First-principles data

Compound & Symmetry & Method & Formation energy per atom [eV per atom] \\
\hline
tetragonal NaW$_2$O$_6$ & P4/mmm, #123 & DFT-PBE & -2.2 \\
tetragonal CaIn$_2$Te$_4$ & I$\bar{4}$2m, #121 & DFT-r2SCAN & -0.8 \\